Nd-doped wurtzite GaN with Nd on 4.17% of cation sites, zero stress, single Ga$_{46}$Nd$_{2}$N$_{48}$ SQS, homogeneous polarization switching via the nonpolar h-BN-like phase | LDA (remark: not checked against measurements) | ΔE$_{sw}$ (switching barrier) 456.8 meV per formula unit | energy offset of the reversed-polarization state from the starting state, without dopant migration 0.0 meV per formula unit | c-axis spontaneous polarization, half the polarization change on switching 133.3 μC/cm2
amorphous SiO$_{2}$ with 4.1×10¹⁴ OH/cm², reaction [C2H3O2]* + Hf(NO3)4 → NO3* + [C2H3O2]Hf(NO3)3 at a full inhibitor layer of acetic acid (bound by AcOH + OH* → C2H3O2* + H2O; 3.4 per nm²), 1.45 nm² supercell | optB88-vdW//r2SCAN+rVV10 (remark: not checked against measurements; an unconfirmed saddle; one patch of a glass that a learned potential made; the slab has a lower form) | E$_{TS}$ − E(separated reactants) 0.15 eV | E$_{a}$ from the adsorbed state 1.74 eV
Al(MeCp)(CH3)2 adsorbed on Al/Sc-terminated Al3Sc(111) | detailed balance with unit sticking on r2SCAN+rVV10//rev-vdW-DF2 (remark: the same calculation in rev-vdW-DF2 missed its lab check on binding energies; some starts fell apart, so it may be short-lived) | log10 of the desorption rate constant in s⁻¹ at 200 °C 2.8 | log10 of the desorption rate constant in s⁻¹ at 300 °C 5.6 | log10 of the desorption rate constant in s⁻¹ at 400 °C 7.5
($\bar{1}$11) face of bare monoclinic HfO$_{2}$, ordered monolayer of the phosphonic acid C11H26NO3P (R-PO(OH)2 → RPO3H* + H*, R = 11-aminoundecyl, H* on a surface anion), coverage 2.29 molecules nm⁻², 1 per surface cell | optB88-vdW on rev-vdW-DF2 geometries (remark: not checked against measurements; protons moved, so the layer isn't quite the equation's product) | energy change per molecule on reaction of the gas with the uncoated surface (negative if energy is released) -4.86 eV
clean Co(0001) surface, reaction Ru(EtCp)2 → C14H17Ru* + H* (by C-H scission; Ru(EtCp)2 = bis(ethylcyclopentadienyl)ruthenium) at a full inhibitor layer of butanethiol (bound by BuSH → C4H9S* + ½ H2; 6.1 per nm²), 1.47 nm² supercell | optB88-vdW//r2SCAN+rVV10 (remark: not checked against measurements; a surface atom is drawn up, over an unknown barrier; from a constrained structure, not a true saddle) | E$_{TS}$ − E(separated reactants) 4.34 eV | E$_{a}$ from the adsorbed state 5.02 eV | transition-state energy difference between the inhibited and uninhibited surfaces (inhibited − uninhibited, each at its best site) 4.78 eV
α-alumina, N at an interstitial site (N$_{\mathrm{i}}$), q = -3, without phonon-carrier scattering, orientational average | r2SCAN + T-matrix and Boltzmann transport (remark: this method missed its lab check on dopants that give free carriers; the defect's scattering is probably a little low) | 300 K lattice thermal conductivity at a defect density of 1E17 cm-3 39.5 W/(m K) | phononic thermal conductivity at 300 K with 1 × 10¹⁸ defects per cubic centimeter 39.3 W/(m K) | lattice thermal conductivity at 300 K for a defect concentration of 1 × 10¹⁹ cm⁻³ 37.5 W/(m K) | phonon thermal conductivity at 300 K and a defect density of 1 × 10²⁰ cm⁻³ 28.3 W/(m K) | k$_{L}$ (300 K, defect conc. 1e21 cm⁻³) 15.1 W/(m K)
F + Xe system (two neutral atoms in free space), lowest state found, positive when the dipole vector (− to +) points toward Xe | scalar-relativistic r2SCAN | dipole moment at R = 1.1 Å -0.73 D | dipole moment at R = 1.2 Å -0.93 D | dipole moment at R = 1.3 Å -0.94 D | dipole moment at R = 1.4 Å -0.75 D | dipole moment at R = 1.5 Å -0.35 D | dipole moment at R = 1.6 Å 0.19 D
diamond cubic Si [Fd-3m], Ga on Si's site next to Ga on Si's site, in its lowest form at each charge | r2SCAN | (0/−1) CTL above the VBM 0.28 eV | pressure coefficient of the energy separation from the VBM up to the (0/-1) level -11 meV/GPa | pressure coefficient of the energy separation from the (0/-1) level up to the CBM -7 meV/GPa
monoclinic zirconia [P2$_{1}$/c, monoclinic], Fe at an interstitial site (Fe$_{\mathrm{i}}$) | r2SCAN with HSE06 band edges (remark: a lower state may be missing; less sure for a partly filled d or f shell; an unsure finite-size correction; the host's gap may be too narrow) | (+4/+3) CTL above the VBM 0.65 eV | (+4/+3) CTL below the CBM 4.56 eV
gas-phase reaction WOCl2 → WCl2 + O | a collision-limit estimate on ωB97M(2)//PBE0-D3(BJ) with Lindemann falloff (remark: not checked against measurements; a ground state's spin is unsure) | log10 of an upper bound on the rate constant in s⁻¹ at 300 °C, in 100 Pa of N$_{2}$ -53.8
AlSb [F-43m], Ga on Al's site, neutral, 1e20 defects/cm³ | PBEsol (partly with r2SCAN force constants) + T-matrix and Boltzmann transport (remark: the same calculation in r2SCAN missed its lab check) | κ$_{ph}$ at T = 200 K 51.8 W/(m K) | κ$_{ph}$ at T = 400 K 24.5 W/(m K) | κ$_{ph}$ at T = 600 K 15.3 W/(m K)
RbTe6 [C2/c], r2SCAN structure, axes b < a < c | PBEsol + Boltzmann transport with a constant relaxation time (remark: the same calculation in r2SCAN missed its lab check on Hall coefficients for a constant mean free path; without dispersion, so weakly bound layers or chains may lie too far apart; so anisotropic that a polycrystal's value can lie far from the mean; numerically unsure, as it hardly conducts in one direction) | direction-averaged initial slope dρ_H/dB of the ordinary Hall resistivity at 295 K (negative if electron-like) 70.6 ×10⁻¹⁰ m³/C
amorphous oxide with a metal composition of In:Ga:Zn = 1:2:1, In atom (neighbours O at 2.05, 2.13, 2.15, 2.17, 2.23 and 2.63 Å; nearest metal Ga at 3.12 Å; 3.2 Å from the defect) at interstitial H (charge 0; as H on metal; nearest metals Zn at 1.8 Å, Ga at 2.2 Å, In at 3.2 Å, In at 3.3 Å and Ga at 3.3 Å) | r2SCAN (remark: a learned potential made the glass; the structure isn't a minimum in HSE06; this form is never the stable one in HSE06) | integrated s spin density within the atom's PAW sphere -0.001 electrons | p-orbital spin population in the atom's PAW sphere -0.001 electrons | n$_{d}$↑ − n$_{d}$↓ in the atom's PAW sphere 0.000 electrons
interfacial C at coincident Rh(111)/Ti(0001), one solute atom per 1.00 nm², with Ti strained 1.6% and 1.6% to fit a 16:13 surface-cell match at 13.9° rotation | r2SCAN (remark: not checked against measurements; an idealized interface, with no sites tried inside the Ti; a lower structure may exist) | solute trapping energy at the most stable trap site relative to an interstitial site in bulk Rh, negative if trapped -0.62 eV
Pca2_1 Hf$_{0.5}$Zr$_{0.5}$O$_{2}$ (011) slab in vacuum (8 cation layers), P ∥ c, alt. Hf/Zr planes, F⁻ ads. on (+) face, H⁺ ads. on (−) face, 1 each per 37 Å² | one-shot HSE06 on r2SCAN+rVV10 orbitals and geometries (remark: not checked against measurements) | surface energy σ (mean of both faces, relative to the crystal and free HF at 0 K) 0.95 J m-2 | energy above the monoclinic bulk (space group P21/c), with HF referenced to the free molecule at 0 K 345.2 meV per cation | energy of the uncleaved crystal above the bulk monoclinic phase (space group P21/c) 66.1 meV per cation
gas-phase dissociative electron attachment e⁻ + Si(NEt2) → Si + NEt2⁻ | PBE0-D3(BJ)//ωB97X-D3(BJ) (remark: not checked against measurements) | thermochemical threshold at 0 K 3.23 eV
Rh [Fm-3m], free-standing 0.66 nm thick (111) film, 3 atomic layers, with 8 Cl atoms/nm² adsorbed in an ordered layer on the top face | r2SCAN (remark: this method missed its lab check on elements' work functions) | WF (avg. of top and bottom faces) 5.14 eV
Mo$_{2}$C (dimolybdenum carbide) [Pbcn, orthorhombic], vacancy-assisted Co migration, substituting for Mo, with an Mo vacancy partner, cell setting a < c < b | PBEsol on r2SCAN geometries (remark: the same calculation in r2SCAN missed its lab check; a lower path may be missing) | Q at fixed vacancy concentration 2.24 eV
Mo_Zr in free-standing monolayer 1T-ZrS$_{2}$ | r2SCAN+rVV10 (remark: such values missed their lab check) | (+2/+1) CTL above the VBM -0.02 eV | (+2/+1) CTL below the CBM 1.56 eV | (+2/+1) transition level referenced to vacuum -6.82 eV | (+1/0) CTL above the VBM 0.33 eV | (+1/0) CTL below the CBM 1.20 eV | (+1/0) transition level referenced to vacuum -6.47 eV
beta-silicon nitride, Ti–Mg defect pair (TiSi–MgSi), charge -2, C1 symmetry, local vibrational mode: the 2nd highest of 4, mostly of atoms other than the defect's Mg | r2SCAN (remark: may lie within the host's longitudinal optical band) | isotopic shift in harmonic frequency on replacing ¹⁴N with ¹⁵N at a site 1.94 Å from the defect's Mg -27.5 1/cm
amorphous oxide with a metal composition of In:Ga:Zn = 1:3:6, O atom (bonded to 1 Ga and 3 Zn; 3.28 Å from the defect) at an O vacancy (charge +2; the missing O was bonded to 1 Ga and 3 Zn; nearest metals Ga at 2.1 Å, Zn at 2.4 Å, Zn at 2.4 Å, Zn at 2.6 Å and Zn at 2.9 Å) | LAK on r2SCAN geometries (remark: such values missed their lab check; a learned potential made the glass; includes a lasting rearrangement of the glass) | ¹⁷O quadrupolar coupling constant C_Q -3.96 MHz
bcc Mo(001) / 4 atomic planes of rock-salt TiN(001) / bcc Mo(001) junction, bottom-to-top order, ≤2.6% strain, close-packed directions aligned | r2SCAN (remark: this method missed its lab check; an idealized interface; it has moments that may be an artifact) | interfacial adhesion energy of the top Mo on TiN 4.86 J m-2
clean Ru(0001) surface, bis(acetylacetonato)dicarbonylruthenium adsorbed, 1.57 nm² supercell | transition-state theory on rev-vdW-DF2//r2SCAN+rVV10 (remark: this method missed its lab check on desorption; the adsorbed molecule has a nearly broken bond) | Arrhenius activation energy of molecular desorption at 250 °C 3.57 eV | log10 of the rate constant for non-dissociative desorption in s⁻¹ at 150 °C -21.7 | log10 of the rate constant for non-dissociative desorption in s⁻¹ at 250 °C -13.5 | log10 of the rate constant for non-dissociative desorption in s⁻¹ at 350 °C -8.0 | log10 of the rate constant for non-dissociative desorption in s⁻¹ at 450 °C -4.1
normal spinel magnesium aluminate, substitutional Fe impurity at the Mg site (FeMg) | r2SCAN | d$_{min}$(Fe–O), q = -1 2.04 Å | off-center displacement of Fe (charge state -1) 0.01 Å
clean (110)-oriented RuAl surface, O atom (in C4O4W; bonded to C; one of 2 alike) of reacted W(CO)6 (split into C4O4W (on Al and Ru) and 2 × CO (on Ru)), adsorption density 1.00 nm⁻² | r2SCAN on r2SCAN+rVV10 geometries (remark: other products may be lower) | ground-state Bader charge of O -1.12 e | initial-state ΔBE(O 1s) range across like atoms (max − min) 0.07 eV
gas-phase dissociative ionization e⁻ + AlH2(iBu) → AlH(iBu)⁺ + H + 2 e⁻ | B2GP-PLYP-D3(BJ)//ωB97X-D3(BJ) (remark: not checked against measurements) | thermochemical threshold at 0 K 9.64 eV
gas-phase reaction HfI4 + Si(NH2)3 → HfI3 + SiI(NH2)3, second reactant: a molecular model of a K centre, which is a threefold Si with an unpaired electron; surface modeled: silicon nitride | PBE0-D3(BJ)//ωB97X-D3(BJ) (remark: not checked against measurements; the saddle lies below the separated products; another of the model's groups binds in the highest saddle, which may lie too low; strong spin-orbit coupling is left out) | 298 K activation enthalpy for the doublet channel measured from the separated-reactant asymptote -93.4 kJ/mol
bare Cu(100), removal of one surface atom as Cu(g), 1.01 nm² cell | RPBE//r2SCAN+rVV10 (remark: not checked against measurements; an upper bound) | energy cost of removal at the easiest site found, with any ligands abstracted from the surface 3.50 eV
InGaZnO4 [P2/m], Au on Ga's site, with its cations ordered, in its lowest form at each charge | DD-r2SCAN (remark: the supercell may bias an open shell's anisotropy; not checked against measurements) | gradient of formation energy against tensile biaxial strain, (001) plane, charge +1, p-type limit (E$_{F}$ at VBM) -65 meV/% | dE_f/dε (uniaxial stress ∥ [100], tensile ε > 0, q = +1, E$_{F}$ = E$_{VBM}$) 32 meV/%
4H-SiC [P63mc], Cl on C's site next to interstitial H, 4H polytype, charge -1, C1 but nearly Cs symmetry, local vibrational mode: the 3rd highest of 3 | r2SCAN | harmonic vibrational frequency 1413 1/cm | harmonic frequency with the defect's H replaced by D 1047 1/cm
gaseous fluoromethane (CH3F), C atom (bonded to 3 H and F), isolated molecule | r2SCAN on r2SCAN+rVV10 geometries | ground-state Bader charge of C 0.55 e | Bader atomic charge q(C) in the core-hole final state, hole charge counted -0.44 e
ZrO$_{2}$ in the tetragonal P42/nmc phase with 12.5% lanthanum and 12.5% tantalum substitution on the cation sublattice, σ = 0, single SQS configuration, Zr$_{24}$La$_{4}$Ta$_{4}$O$_{64}$ | HSE06 (remark: not checked against measurements; the tetragonal cell is distorted, and is tetragonal only on average) | theoretical band gap (counting any defect levels) 5.31 eV